First-principles data

Sc3Co2Ge4 [C2/m] was studied in r2SCAN, where its Drude plasma energy ħΩ_p equals 2.20 eV, its rms band velocity at the Fermi level equals 2.42 ×10⁵ m/s, its ρ·λ equals 27.5 ×10⁻¹⁶ Ω m², its lowest Drude plasma frequency equals 1.77 eV, its maximum plasma frequency equals 2.43 eV and its product of resistivity and electron mean free path along the most favourable axis equals 22.6 ×10⁻¹⁶ Ω m².

Y6SnSe2S3 [C2/m] was studied in r2SCAN, where its Drude plasma energy ħΩ_p equals 2.71 eV, its rms band velocity at the Fermi level equals 4.58 ×10⁵ m/s, its ρ·λ equals 32.7 ×10⁻¹⁶ Ω m², its lowest Drude plasma frequency equals 2.34 eV, its maximum plasma frequency equals 2.97 eV and its product of resistivity and electron mean free path along the most favourable axis equals 27.9 ×10⁻¹⁶ Ω m².

Within r2SCAN, V2Ni13 [P-1] is found to have a Drude plasma energy ħΩ_p of 2.71 eV, an rms band velocity at the Fermi level of 1.75 ×10⁵ m/s, a ρ·λ of 13.8 ×10⁻¹⁶ Ω m², a lowest Drude plasma frequency of 2.48 eV, a maximum plasma frequency of 2.89 eV and a product of resistivity and electron mean free path along the most favourable axis of 12.6 ×10⁻¹⁶ Ω m².

Within r2SCAN, ScMgRuCu [F-43m] is found to have a Drude plasma energy ħΩ_p of 3.23 eV, an rms band velocity at the Fermi level of 5.27 ×10⁵ m/s and a ρ·λ of 25.5 ×10⁻¹⁶ Ω m².

Within r2SCAN, VMnAl2 [F-43m] is found to have a Drude plasma energy ħΩ_p of 2.57 eV, an rms band velocity at the Fermi level of 2.61 ×10⁵ m/s, a ρ·λ of 23.8 ×10⁻¹⁶ Ω m² and a transport spin polarization of 40 %.

Within r2SCAN, LaAu4Zn9 [I4/mcm] is found to have a Drude plasma energy ħΩ_p of 3.95 eV, an rms band velocity at the Fermi level of 5.12 ×10⁵ m/s, a ρ·λ of 17.7 ×10⁻¹⁶ Ω m², a lowest Drude plasma frequency of 3.87 eV, a maximum plasma frequency of 3.98 eV and a product of resistivity and electron mean free path along the most favourable axis of 17.6 ×10⁻¹⁶ Ω m².

YMg3Ag2 [C2/m] was studied in r2SCAN, where its Drude plasma energy ħΩ_p equals 4.33 eV, its rms band velocity at the Fermi level equals 5.32 ×10⁵ m/s, its ρ·λ equals 15.5 ×10⁻¹⁶ Ω m², its lowest Drude plasma frequency equals 3.52 eV, its maximum plasma frequency equals 5.41 eV and its product of resistivity and electron mean free path along the most favourable axis equals 10.5 ×10⁻¹⁶ Ω m².

Within r2SCAN, Mg2AgGa [P4/mmm] is found to have a Drude plasma energy ħΩ_p of 8.21 eV, an rms band velocity at the Fermi level of 12.8 ×10⁵ m/s, a ρ·λ of 9.72 ×10⁻¹⁶ Ω m², a lowest Drude plasma frequency of 8.09 eV, a maximum plasma frequency of 8.27 eV and a product of resistivity and electron mean free path along the most favourable axis of 9.60 ×10⁻¹⁶ Ω m².

V6C3N [R3] was studied in r2SCAN, where its Drude plasma energy ħΩ_p equals 3.20 eV, its rms band velocity at the Fermi level equals 2.31 ×10⁵ m/s, its ρ·λ equals 12.0 ×10⁻¹⁶ Ω m², its lowest Drude plasma frequency equals 2.74 eV, its maximum plasma frequency equals 3.97 eV and its product of resistivity and electron mean free path along the most favourable axis equals 8.32 ×10⁻¹⁶ Ω m².

ScRhAl [Imma] was studied in r2SCAN, where its Drude plasma energy ħΩ_p equals 4.43 eV, its rms band velocity at the Fermi level equals 4.43 ×10⁵ m/s, its ρ·λ equals 12.1 ×10⁻¹⁶ Ω m², its lowest Drude plasma frequency equals 3.47 eV, its maximum plasma frequency equals 5.12 eV and its product of resistivity and electron mean free path along the most favourable axis equals 9.49 ×10⁻¹⁶ Ω m².

Within r²SCAN+rVV10, Ba2RhN [P4/mmm] is found to have a Drude plasma energy ħΩ_p of 3.47 eV, an rms band velocity at the Fermi level of 4.85 ×10⁵ m/s, a ρ·λ of 21.0 ×10⁻¹⁶ Ω m², a lowest Drude plasma frequency of 1.99 eV, a maximum plasma frequency of 5.31 eV and a product of resistivity and electron mean free path along the most favourable axis of 9.87 ×10⁻¹⁶ Ω m².

Y2Ni3Si5 [Ibam] was studied in r2SCAN, where its Drude plasma energy ħΩ_p equals 3.34 eV, its rms band velocity at the Fermi level equals 5.15 ×10⁵ m/s, its ρ·λ equals 24.2 ×10⁻¹⁶ Ω m², its lowest Drude plasma frequency equals 2.67 eV, its maximum plasma frequency equals 3.74 eV and its product of resistivity and electron mean free path along the most favourable axis equals 19.5 ×10⁻¹⁶ Ω m².

Within r2SCAN, Sr2YPd4Ge3 [P-4m2] is found to have a Drude plasma energy ħΩ_p of 3.48 eV, an rms band velocity at the Fermi level of 4.70 ×10⁵ m/s, a ρ·λ of 19.7 ×10⁻¹⁶ Ω m², a lowest Drude plasma frequency of 2.34 eV, a maximum plasma frequency of 3.93 eV and a product of resistivity and electron mean free path along the most favourable axis of 15.2 ×10⁻¹⁶ Ω m².

Within r2SCAN, Au4ZnGa [Cmc21] is found to have a Drude plasma energy ħΩ_p of 5.44 eV, an rms band velocity at the Fermi level of 9.02 ×10⁵ m/s, a ρ·λ of 16.0 ×10⁻¹⁶ Ω m², a lowest Drude plasma frequency of 5.10 eV, a maximum plasma frequency of 5.81 eV and a product of resistivity and electron mean free path along the most favourable axis of 14.4 ×10⁻¹⁶ Ω m².

Within r2SCAN, Sc4MgZnGa2 [R-3m] is found to have a Drude plasma energy ħΩ_p of 2.65 eV, an rms band velocity at the Fermi level of 2.84 ×10⁵ m/s, a ρ·λ of 22.5 ×10⁻¹⁶ Ω m², a lowest Drude plasma frequency of 2.55 eV, a maximum plasma frequency of 2.83 eV and a product of resistivity and electron mean free path along the most favourable axis of 20.9 ×10⁻¹⁶ Ω m².

Within r2SCAN, Ta3SiC [Cmcm] is found to have a Drude plasma energy ħΩ_p of 3.94 eV, an rms band velocity at the Fermi level of 4.55 ×10⁵ m/s, a ρ·λ of 16.1 ×10⁻¹⁶ Ω m², a lowest Drude plasma frequency of 3.27 eV, a maximum plasma frequency of 4.91 eV and a product of resistivity and electron mean free path along the most favourable axis of 12.7 ×10⁻¹⁶ Ω m².

Ni3Se4 [R-3m] was studied in r²SCAN+rVV10, where its Drude plasma energy ħΩ_p equals 4.14 eV, its rms band velocity at the Fermi level equals 5.35 ×10⁵ m/s, its ρ·λ equals 15.7 ×10⁻¹⁶ Ω m², its lowest Drude plasma frequency equals 2.83 eV, its maximum plasma frequency equals 4.66 eV and its product of resistivity and electron mean free path along the most favourable axis equals 12.7 ×10⁻¹⁶ Ω m².

La2MgPt4Si3 [P-4m2] was studied in r2SCAN, where its Drude plasma energy ħΩ_p equals 3.93 eV, its rms band velocity at the Fermi level equals 5.33 ×10⁵ m/s, its ρ·λ equals 17.7 ×10⁻¹⁶ Ω m², its lowest Drude plasma frequency equals 2.21 eV, its maximum plasma frequency equals 4.55 eV and its product of resistivity and electron mean free path along the most favourable axis equals 13.3 ×10⁻¹⁶ Ω m².

La5Mg8Ge8 [C2/m] was studied in r2SCAN, where its Drude plasma energy ħΩ_p equals 1.45 eV, its rms band velocity at the Fermi level equals 2.73 ×10⁵ m/s, its ρ·λ equals 69.7 ×10⁻¹⁶ Ω m², its lowest Drude plasma frequency equals 1.00 eV, its maximum plasma frequency equals 2.01 eV and its product of resistivity and electron mean free path along the most favourable axis equals 40.5 ×10⁻¹⁶ Ω m².

Ba2PdIn7 [P-4m2] was studied in r2SCAN, where its Drude plasma energy ħΩ_p equals 4.06 eV, its rms band velocity at the Fermi level equals 6.51 ×10⁵ m/s, its ρ·λ equals 21.4 ×10⁻¹⁶ Ω m², its lowest Drude plasma frequency equals 3.06 eV, its maximum plasma frequency equals 4.47 eV and its product of resistivity and electron mean free path along the most favourable axis equals 17.5 ×10⁻¹⁶ Ω m².

Sc6Ag5Zn [Cmmm] was studied in r2SCAN, where its Drude plasma energy ħΩ_p equals 4.17 eV, its rms band velocity at the Fermi level equals 4.43 ×10⁵ m/s, its ρ·λ equals 13.2 ×10⁻¹⁶ Ω m², its lowest Drude plasma frequency equals 4.08 eV, its maximum plasma frequency equals 4.29 eV and its product of resistivity and electron mean free path along the most favourable axis equals 12.7 ×10⁻¹⁶ Ω m².

Ba3AgIn2 [Cmmm] was studied in r2SCAN, where its Drude plasma energy ħΩ_p equals 3.50 eV, its rms band velocity at the Fermi level equals 5.91 ×10⁵ m/s, its ρ·λ equals 24.4 ×10⁻¹⁶ Ω m², its lowest Drude plasma frequency equals 2.55 eV, its maximum plasma frequency equals 4.16 eV and its product of resistivity and electron mean free path along the most favourable axis equals 16.8 ×10⁻¹⁶ Ω m².

Within r2SCAN, Sc8CSe4S3 [R-3m] is found to have a Drude plasma energy ħΩ_p of 2.76 eV, an rms band velocity at the Fermi level of 3.90 ×10⁵ m/s, a ρ·λ of 27.3 ×10⁻¹⁶ Ω m², a lowest Drude plasma frequency of 2.26 eV, a maximum plasma frequency of 2.98 eV and a product of resistivity and electron mean free path along the most favourable axis of 23.8 ×10⁻¹⁶ Ω m².

Within r2SCAN, HfTiNi4Al2 [P-6m2] is found to have a Drude plasma energy ħΩ_p of 4.17 eV, an rms band velocity at the Fermi level of 3.70 ×10⁵ m/s, a ρ·λ of 11.1 ×10⁻¹⁶ Ω m², a lowest Drude plasma frequency of 3.43 eV, a maximum plasma frequency of 4.49 eV and a product of resistivity and electron mean free path along the most favourable axis of 9.66 ×10⁻¹⁶ Ω m².

Within r2SCAN, Y2Au6Al3 [R-3c] is found to have a Drude plasma energy ħΩ_p of 2.90 eV, an rms band velocity at the Fermi level of 3.88 ×10⁵ m/s, a ρ·λ of 25.6 ×10⁻¹⁶ Ω m², a lowest Drude plasma frequency of 2.66 eV, a maximum plasma frequency of 3.33 eV and a product of resistivity and electron mean free path along the most favourable axis of 21.7 ×10⁻¹⁶ Ω m².

Within r²SCAN+rVV10, Y5Ru2Te2 [Cmce] is found to have a Drude plasma energy ħΩ_p of 2.03 eV, an rms band velocity at the Fermi level of 3.21 ×10⁵ m/s, a ρ·λ of 40.6 ×10⁻¹⁶ Ω m², a lowest Drude plasma frequency of 0.90 eV, a maximum plasma frequency of 2.49 eV and a product of resistivity and electron mean free path along the most favourable axis of 26.0 ×10⁻¹⁶ Ω m².

Within r²SCAN+rVV10, PdTiTe2 [P21/c] is found to have a Drude plasma energy ħΩ_p of 0.43 eV, an rms band velocity at the Fermi level of 1.49 ×10⁵ m/s, a ρ·λ of 446 ×10⁻¹⁶ Ω m², a lowest Drude plasma frequency of 0.31 eV, a maximum plasma frequency of 0.55 eV and a product of resistivity and electron mean free path along the most favourable axis of 276 ×10⁻¹⁶ Ω m².

Hf3TaMn3Fe5 [P3m1] was studied in r2SCAN, where its Drude plasma energy ħΩ_p equals 2.09 eV, its rms band velocity at the Fermi level equals 2.22 ×10⁵ m/s, its ρ·λ equals 27.5 ×10⁻¹⁶ Ω m², its lowest Drude plasma frequency equals 2.00 eV, its maximum plasma frequency equals 2.26 eV and its product of resistivity and electron mean free path along the most favourable axis equals 22.5 ×10⁻¹⁶ Ω m².

Within r²SCAN+rVV10, La2Co [C2/m] is found to have a Drude plasma energy ħΩ_p of 2.84 eV, an rms band velocity at the Fermi level of 3.80 ×10⁵ m/s, a ρ·λ of 24.8 ×10⁻¹⁶ Ω m², a lowest Drude plasma frequency of 1.79 eV, a maximum plasma frequency of 3.59 eV and a product of resistivity and electron mean free path along the most favourable axis of 17.0 ×10⁻¹⁶ Ω m².

Within r2SCAN, Y2Cu2Ga [Immm] is found to have a Drude plasma energy ħΩ_p of 3.97 eV, an rms band velocity at the Fermi level of 4.44 ×10⁵ m/s, a ρ·λ of 15.1 ×10⁻¹⁶ Ω m², a lowest Drude plasma frequency of 3.24 eV, a maximum plasma frequency of 4.45 eV and a product of resistivity and electron mean free path along the most favourable axis of 11.8 ×10⁻¹⁶ Ω m².

Within r2SCAN, Fe2NiIr6 [P42/mnm] is found to have a Drude plasma energy ħΩ_p of 3.28 eV, an rms band velocity at the Fermi level of 2.64 ×10⁵ m/s, a ρ·λ of 13.6 ×10⁻¹⁶ Ω m², a lowest Drude plasma frequency of 3.27 eV, a maximum plasma frequency of 3.30 eV and a product of resistivity and electron mean free path along the most favourable axis of 13.3 ×10⁻¹⁶ Ω m².

Within r2SCAN, SnTaS2 [P-6m2] is found to have a Drude plasma energy ħΩ_p of 4.37 eV, an rms band velocity at the Fermi level of 7.93 ×10⁵ m/s, a ρ·λ of 23.2 ×10⁻¹⁶ Ω m², a lowest Drude plasma frequency of 2.42 eV, a maximum plasma frequency of 5.08 eV and a product of resistivity and electron mean free path along the most favourable axis of 17.8 ×10⁻¹⁶ Ω m².